Calculated properties

[optB86b-vdW on r2SCAN geometries] orthorhombic ZrSi2 [Cmcm], vacancy-assisted palladium migration, Zr-site substitution with a V_Zr partner, c < a < b setting (remark: the same calculation in r2SCAN missed its lab check): activation energy of diffusion at a fixed vacancy concentration = 3.50 eV
[r²SCAN] Ti2AlN [P63/mmc], Re migration by the vacancy mechanism, on Al's site, paired with a vacancy of Al (remark: this method missed its lab check): activation energy of diffusion at a fixed vacancy concentration = 1.18 eV
[r²SCAN] trigonal Ta2C [P-3m1], vacancy-assisted osmium migration, occupying the Ta lattice site, associated with a missing Ta atom (remark: this method missed its lab check): activation energy of diffusion at a fixed vacancy concentration = 2.94 eV
[PBEsol on r2SCAN geometries] hexagonal Ti2AlC [P6_3/mmc], vacancy-assisted zirconium migration, occupying the Al lattice site, associated with a missing Al atom (remark: the same calculation in r2SCAN missed its lab check; an upper bound): activation energy of diffusion at a fixed vacancy concentration = 0.87 eV
[RPBE on r2SCAN geometries] hexagonal TaN [P-62m], vacancy-assisted germanium migration, occupying the Ta lattice site, associated with a missing Ta atom (remark: the same calculation in r2SCAN missed its lab check; may not be converged with the cell's size; a structure wasn't relaxed in its final electronic state): activation energy of diffusion at a fixed vacancy concentration = 4.01 eV
[optB86b-vdW on r2SCAN geometries] tetragonal Ti2N [P4_2/mnm], vacancy-assisted zinc migration, occupying the Ti lattice site, associated with a missing Ti atom (remark: the same calculation in r2SCAN missed its lab check): activation energy of diffusion at a fixed vacancy concentration = 1.83 eV
[optB86b-vdW on r2SCAN geometries] hexagonal Ti3SiC2 [P6_3/mmc], vacancy-assisted yttrium migration, occupying the Si lattice site, associated with a missing Si atom (remark: the same calculation in r2SCAN missed its lab check): activation energy of diffusion at a fixed vacancy concentration = 1.02 eV
[RPBE on r2SCAN geometries] orthorhombic IrSi [Pnma], vacancy-assisted antimony migration, substitutional on the Si site, paired with a Si vacancy, b < a < c setting (remark: the same calculation in r2SCAN missed its lab check; an upper bound): activation energy of diffusion at a fixed vacancy concentration = 0.96 eV
[optB86b-vdW on r2SCAN geometries] hexagonal TaB2 [P6/mmm], vacancy-assisted molybdenum migration, occupying the Ta lattice site, associated with a missing Ta atom (remark: the same calculation in r2SCAN missed its lab check): activation energy of diffusion at a fixed vacancy concentration = 5.49 eV
[optB86b-vdW on r2SCAN geometries] cubic TaC [Fm-3m], vacancy-assisted iron migration, occupying the C lattice site, associated with a missing C atom (remark: the same calculation in r2SCAN missed its lab check): activation energy of diffusion at a fixed vacancy concentration = 2.28 eV
[PBEsol on r2SCAN geometries] cubic PtAl2 [Fm-3m], vacancy-assisted potassium migration, occupying the Al lattice site, associated with a missing Al atom (remark: the same calculation in r2SCAN missed its lab check): activation energy of diffusion at a fixed vacancy concentration = 0.11 eV
[r²SCAN] tetragonal IrO2 [P4_2/mnm], vacancy-assisted tin migration, occupying the Ir lattice site, associated with a missing Ir atom (remark: this method missed its lab check; a structure wasn't relaxed in its final electronic state): activation energy of diffusion at a fixed vacancy concentration = 4.92 eV